First-principles data

* wurtzite GaN in P63mc, Be_Ga-Fe_Ga, charge 0, spin 3, about C1 symmetry, nucleus: Be with 3 N at 1.71 to 1.72 Å, part of the defect, 3.16 Å from the atom with the most spin: DFT-HSE06 (remark: a state with opposed spins is lower; not HSE06's ground state) isotropic ⁹Be hyperfine coupling a -0.35 MHz, axial ⁹Be hyperfine coupling b (A∥ = a + 2b) -0.25 MHz, quadrupole coupling eQVzz/h of ⁹Be 2.09 MHz, field-gradient asymmetry η 0.02, net spin on the atom (in its Voronoi cell) 0.020 electrons, net s spin on the atom (in its PAW sphere) 0.001 electrons
* 4H-SiC in P63mc, Be on Si's site next to interstitial O, 4H polytype, charge -1, spin 1/2, on the quasi-cubic site of Si, about Cs symmetry, nucleus: Be with 1 O at 1.78 Å and 3 C at 1.82 to 1.92 Å, part of the defect, 2.47 Å from the atom with the most spin: DD-PBE0 on HSE06 geometries isotropic ⁹Be hyperfine coupling a -1.32 MHz, axial ⁹Be hyperfine coupling b (A∥ = a + 2b) -0.62 MHz, quadrupole coupling eQVzz/h of ⁹Be 1.38 MHz, net spin on the atom (in its Voronoi cell) 0.005 electrons